Simulation summary

DFT-PBE run on AlGaIn2O6 (Cm), under biaxial strain of +1% in the (001) plane finished: effective mass of electrons = 0.22 m_e